Calculated properties

1. Ag2CaO2 (C2/c): revPBE lowest optical phonon at the zone centre (negative if imaginary) 42.51 cm⁻¹
2. TaCo2Cu (P3m1): MACE-MPA-0 (machine-learned potential) elastic constant C44 34.47 GPa, Poisson's ratio (Hill average) 0.364, longitudinal speed of sound in a polycrystal 4.183 km/s, transverse speed of sound in a polycrystal 1.936 km/s, elastic Debye temperature 274.5 K
3. LiBiSe3 (#167): RPBE+D3 volume 25 Å³/atom
4. ordered BiIn0.5Ga0.5O3 (#187): SevenNet-0 (machine-learned potential) volume 15 Å³/atom